First-principles data

Within optB86b-vdW on r2SCAN geometries, dissolved Ge in Pd2Si in P-62m (rich limits set by the pure elements or spontaneous vacancies, ignoring other compounds) (remark: not checked against measurements) is found to have an equilibrium interstitial diffusion activation energy Q in the Pd-rich limit, measured from its lowest-energy site of 5.09 eV and an equilibrium interstitial diffusion activation energy Q in the Si-rich limit, measured from its lowest-energy site of 3.08 eV.